DFT results

| Compound | Space group | Case | experiment | Functional | Remark | Result |
|---|---|---|---|---|---|---|
| Ga3Fe2 | P-3m1 | - | - | r²SCAN | the magnetic order is undecided | largest local moment 2.44 μ_B; magnetisation μ0M 0.00 T; spin polarization ratio at the Fermi energy (absolute value) 0.00 %; energy by which FM order is favored over the best competing order -2.4 meV per magnetic atom |
| VO2 | I41/amd | transition: Curie | VO2 (P42/mnm): Curie-Weiss temperature -629 K (fit above the metal-insulator transition) | HSE06 fit to orders | - | Curie–Weiss temperature ΘCW from a spin-model fit to HSE06 energies of magnetic orders -7 K |
| NbTiAsSe | Pmc21 | (102) facet | - | PBEsol | - | γ_surf 1.4 J/m2 |
| Pt7Ni | Fm-3m | - | - | r²SCAN | - | cell volume per atom 15 Å³ per atom |